{"compound": "Nb2MoSb", "space_group": "Ama2, no. 40", "method": "r2SCAN meta-GGA", "shear modulus [GPa]": 103, "Young's modulus [GPa]": 263, "Poisson ratio": 0.28, "density ρ [g/cc]": 9.48, "hydrostatic bulk modulus [GPa]": 200, "universal anisotropy": 0.14}
{"compound": "Y6MgSi2S14", "space_group": "P3, no. 143", "method": "r2SCAN meta-GGA", "electron band mass [m0]": 0.92}